DFT results

ZrCoGa in P-62m by r2SCAN+rVV10 → bulk modulus 149 GPa
Y2O2(O2) in C2/m by r2SCAN+rVV10 → bulk modulus 148 GPa
ScIn2 in Cmmm by r2SCAN+rVV10 → bulk modulus 72 GPa
Na3Sr9Ag2 in P-3m1 by r2SCAN → bulk modulus 13 GPa
In2S5 in C2/m by r2SCAN+rVV10 → bulk modulus 23 GPa
Bi5Pt2O12 in C2/m by r2SCAN → bulk modulus 117 GPa
Ag2CuSbS4 in I-42m by r2SCAN+rVV10 → bulk modulus 65 GPa
SrCu9Sn4 in I4/mcm by r2SCAN → bulk modulus 103 GPa
suolunite (Ca2Si2O5(OH)2·H2O) in Fdd2 by r2SCAN → bulk modulus 65 GPa
Sc5SiSe4 in I4/m by r2SCAN → bulk modulus 83 GPa
Ca2GaSe4 in P21/c by r2SCAN+rVV10 → bulk modulus 31 GPa
Ba6Bi3O2 in I4/mmm by r2SCAN+rVV10 → bulk modulus 35 GPa
Ga8CrTa7F48 in P1 by r2SCAN → bulk modulus 12 GPa
Gd3AlO in Pm-3m by r2SCAN+rVV10 → bulk modulus 87 GPa
SrAlGeH in P3m1 by r2SCAN → bulk modulus 54 GPa
GaTi6N3 in P21/m by r2SCAN → bulk modulus 177 GPa